1. amorphous InGaZnO4, O atom (bonded to 1 In and 2 Ga; 3.51 Å from the defect) at interstitial H (charge +1; as a hydroxyl; nearest metals Ga at 2.5 Å, In at 2.6 Å, In at 2.7 Å, In at 2.9 Å and Ga at 2.9 Å): r2SCAN (remark: such values missed their lab check; a learned potential made the glass; includes a lasting rearrangement of the glass; the sign means little, as η is near 1) oxygen-17 quadrupolar coupling C_Q -3.03 MHz, quadrupolar asymmetry 0.91